{"formula": "ferromagnetic Ni(111) with subsurface interstitial O", "case": "2 O adatoms per cell (4.2 nm⁻²), the most weakly bound one moved to its preferred site between 2.15 and 4.3 Å deep while the rest remain adsorbed", "xc": "r2SCAN+rVV10 on rescaled rev-vdW-DF2 geometries", "remark": "the same calculation in rev-vdW-DF2 missed its lab check on pure metals", "energy relative to O on the surface [eV]": 2.88}
{"formula": "the gas-phase protolysis TaH3Cp2 + HBr → TaH3CpBr + CpH", "xc": "PW6B95-D3(BJ)//ωB97X-D3(BJ)", "remark": "the same calculation in ωB97M-V missed its lab check on transition metals' reaction enthalpies", "reaction enthalpy at 298 K [kJ/mol]": 75.2}
{"formula": "ferroelectric lithium tantalate", "case": "Ca_Ta", "xc": "r2SCAN meta-GGA", "remark": "this charge state isn't settled", "distance from the Ca atom to its nearest neighbour, O (charge +3) [Å]": 2.15, "displacement of the Ca atom from the lattice site (charge +3) [Å]": 0.22}
{"formula": "antipolar orthorhombic (Pbca) ZrO2 co-doped with 3.12 cat.% Sr and 3.12 cat.% Mo", "case": "stress-free, Zr30SrMoO64 SQS supercell, one configuration", "xc": "DFT (PBEsol)", "remark": "not checked against measurements", "energy relative to the polar Pca21 phase [meV per formula unit]": -12.7}